| Crystal | System | Theory | Remark | Result |
|---|---|---|---|---|
| clean Cu(111) | reaction Ru(PhEt)(Et-chd) → C16H21Ru* + H* (by C-H scission; Ru(PhEt)(Et-chd) = (1-ethyl-1,4-cyclohexadiene)(ethylbenzene)ruthenium), 1.48 nm² surface unit cell | RPBE//r2SCAN+rVV10 | r2SCAN+rVV10 missed its lab check on barriers; a lower path may exist | surface reaction barrier starting from the adsorbed state 1.65 eV; TS energy relative to separated reactants 2.32 eV |
| clean (100)-oriented TiN surface | reaction Ru(EtCp)(NC4H4) → C11H12NRu* + H* (by C-H scission, on the surface's metal atoms; Ru(EtCp)(NC4H4) = (ethylcyclopentadienyl)(pyrrolyl)ruthenium) at a full inhibitor layer of acetic acid (bound by AcOH → C2H3O2* + ½ H2; 5.6 per nm²), less one molecule per cell,, A = 1.78 nm², P = 10 Pa | transition-state theory on optB88-vdW//r2SCAN+rVV10 | not checked against measurements; assumes that the H is carried off; from a constrained structure, not a true saddle; its electronic state is in doubt; other bonds change too; with estimated vibrations | log10 of the site-normalised net rate (s⁻¹) at 150 °C, parallel reactions not considered -7.7; log10 of the site-normalised net rate (s⁻¹) at 250 °C, parallel reactions not considered -3.8; log10 of the site-normalised net rate (s⁻¹) at 350 °C, parallel reactions not considered -2.5 |
| clean Ru(0001) | reaction Ru(acac)2(CO)2 → Ru(acac)(CO)2* + acac* (Ru(acac)2(CO)2 = bis(acetylacetonato)dicarbonylruthenium) at a full inhibitor layer of acetic acid (bound by AcOH → C2H3O2* + ½ H2; 7.6 per nm²), 1.57 nm² surface unit cell | rev-vdW-DF2//r2SCAN+rVV10 | not checked against measurements; a surface atom is drawn up, over an unknown barrier; from a constrained structure, not a true saddle | TS energy relative to separated reactants 7.19 eV; surface reaction barrier starting from the adsorbed state 7.62 eV; transition-state energy difference between the inhibited and uninhibited surfaces (inhibited − uninhibited, each at its best site) 9.91 eV |
| clean W(110) | inhibitor layer of benzenethiol (bound by PhSH → C6H5S* + ½ H2), 1.48 nm² surface unit cell | rev-vdW-DF2//r2SCAN+rVV10 | r2SCAN+rVV10 missed its lab check on layers' densities and losses | coverage-dependent reaction energy per added molecule (0 to 0.7 molecules per nm²) -4.32 eV |